1. NaCP [Pmmn]: DFT-r2SCAN volume 23.2 Å³/atom
2. (11-20) Eu₂O₂S surface [P-3m1], 3.8 Å film: CHGNet 0.3.0 (machine-learned potential) surface energy 0.68 J/m2
3. (010) BaAu₂SnS₄ surface [I222], 7.7 Å film: DFT-r2SCAN surface energy 0.14 J/m2
4. IrIn [C2/m], (010) surface, 6.7 Å film: DFT-r2SCAN mean distance to the nearest neighbour 2.685 Å, distance between the film's outermost nuclei 4.874 Å, shortest distance between two atoms 2.623 Å
5. Pt₂AgB [R3m]: DFT-PBEsol density of states within about 0.2 eV of the Fermi level 0.251 states/eV per atom, mean Fermi velocity 6.951 10⁵ m/s, elastic constant C11 152.6 GPa, elastic constant C12 155.6 GPa, elastic constant C13 177.1 GPa, elastic constant C33 245.4 GPa
6. Pt2Pd3Zn2, (100) film, about 13 Å thick (on the ordered crystal's own axes), with Au for the outermost Pd: DFT-PBEsol mean distance to the nearest neighbour 2.612 Å, height between the outermost atoms 12.28 Å, distance from a replaced site to the nearest atom of the rest of the film 2.645 Å
7. Li₂HgBr₄ [I-42m], neutral Li-on-Hg antisite, 35-atom cell: DFT-r2SCAN net spin moment of the cell 1 μB, largest spin moment on one atom 0.134 μB
8. Y₃Si₄ [Cmcm]: DFT-r2SCAN formation energy -0.77 eV/atom
9. (001) Ca₂ZnO₃ surface [Immm], 14.5 Å film: r²SCAN+D3(BJ)-ATM ionization energy 2.93 eV
10. ZrNb2CrC4 [R3m], (11-20) surface, 6.3 Å film: DFT-r2SCAN (remark: doubtful) surface energy 3.08 J/m2
11. Ti3Ga [Pm-3n], neutral Ti vacancy, 32-atom cell, Ti-rich: DFT-PBEsol formation energy 2.04 eV
12. V₆CrGa [Pm-3]: DFT-r2SCAN lattice constant a 4.714 Å